compound  system  theory  remark  result
gaseous PtO(OH)2  name: dihydroxooxoplatinum  ωB97M-V//ωB97X-D3(BJ)  not checked against measurements  vertical ionization energy 9.64 eV; adiabatic ionization energy 9.46 eV; vertical electron affinity 1.56 eV; adiabatic electron affinity 2.79 eV; anion vertical detachment energy 3.56 eV
gaseous TiCl4(CO)  name: carbonyltetrachlorotitanium  B2GP-PLYP-D3(BJ)//ωB97X-D3(BJ)  not checked against measurements  vertical ionization energy 11.34 eV; adiabatic ionization energy 10.38 eV; vertical electron affinity 2.14 eV; adiabatic electron affinity 2.73 eV; anion vertical detachment energy 3.10 eV
gaseous AlH2(OSiMe3)  name: dihydrido(trimethylsiloxo)aluminium  CCSD(T)//ωB97X-D3(BJ)  not checked against measurements  vertical ionization energy 10.25 eV; adiabatic ionization energy 9.22 eV; adiabatic electron affinity 0.25 eV; anion vertical detachment energy 1.16 eV
gaseous Si(iBu)Cl2  name: dichloro(isobutyl)silicon  PBE0-D3(BJ)//ωB97X-D3(BJ)  not checked against measurements  vertical ionization energy 8.14 eV; adiabatic ionization energy 6.96 eV; vertical electron affinity 1.19 eV; anion vertical detachment energy 2.78 eV
gaseous SnEt3Cl  name: chlorotriethyltin  B2GP-PLYP-D3(BJ)//ωB97X-D3(BJ)  not checked against measurements  vertical ionization energy 9.21 eV; adiabatic ionization energy 8.40 eV; adiabatic electron affinity 0.13 eV; anion vertical detachment energy 1.81 eV
gaseous RuBr  name: ruthenium monobromide  PBE0-D3(BJ)//ωB97X-D3(BJ)  not checked against measurements; includes a large, rough spin-orbit shift  vertical ionization energy 8.16 eV; adiabatic ionization energy 8.06 eV; adiabatic electron affinity 1.36 eV
gaseous BrF5  name: bromine pentafluoride  r2SCAN-D4//ωB97X-D3(BJ)  not checked against measurements  vertical ionization energy 13.13 eV; adiabatic ionization energy 12.75 eV; vertical electron affinity 1.33 eV; adiabatic electron affinity 3.89 eV; anion vertical detachment energy 5.19 eV
gaseous SiH(NMe2)3  name: tris(dimethylamino)silane (3DMAS)  B2GP-PLYP-D3(BJ)//ωB97X-D3(BJ)  not checked against measurements  vertical ionization energy 7.60 eV; adiabatic ionization energy 7.27 eV